Calculated properties

tetragonal Y2Pd2Al(1 0 1) in No. 127, 11.7 Å slab | SCAN+rVV10 | average DOS within approximately ±0.2 eV of the Fermi level 0.625 states/eV per atom